First-principles data

With r2SCAN, we obtain for AgVOF4 (P21/c) a maximum local spin moment of 0.000 μB.
Calculations on PbFe2SnO6 (R3) with PBE yield a maximum local spin moment of 3.931 μB.
Calculations on MgCdCr4Se8 (F-43m) (alternating spin-up and spin-down (001) planes) with PBE yield a maximum local spin moment of 3.062 μB.
Calculations on CaFe2S4 (I4_1/amd) (pressurized to 9 GPa) with PBEsol yield a maximum local spin moment of 0.983 μB.
Calculations on Mn2PCl (R-3m) (at 4.5 GPa) with PBE+U yield a maximum local spin moment of 4.268 μB.
Calculations on MnCd2S3 (I-4m2) with HSE06 yield a maximum local spin moment of 4.182 μB.
With PBE, we obtain for In2Mn5C3 (R-3m) a maximum local spin moment of 2.370 μB.
With PBE+U, we obtain for Eu4Ta2O9 (P-3m1) a maximum local spin moment of 6.740 μB.